Zn₂GaSbN₄ (Pna2₁, #33), nitrogen monovacancy by a hydrogen-like model (on r2SCAN+rVV10's band mass) (remark: a hydrogen-like estimate) → DD-RSH-CAM energy separation between the deepest anion vacancy level and the nearer band edge 0.02 eV, donor ionisation energy EC − ED calculated with DD-RSH-CAM 0.02 eV